First-principles data

H at an interstitial site in amorphous In-Ga-Sn oxide (In:Ga:Sn = 4:1:1 at. ratio), mean over sites by DFT (r2SCAN) (remark: a learned potential made the glass; probably too shallow; leaves out levels buried in the valence band, so may be too shallow) -> filled Kohn-Sham level of H relative to the conduction band minimum (charge -1) -0.81 eV